First-principles data

Compound, System, Method, Remark, "Adsorption energy, defined as E(adsorbate/surface) − E(surface) − E(free adsorbate) [eV]"
"SiHCl₃/Pd(111), clean surface", "undissociated, 0.95 molecules/nm²", vdW-DF2, "the same calculation in r2SCAN+rVV10 missed its lab check; at best metastable, as a reacted form is lower in r2SCAN+rVV10", -0.49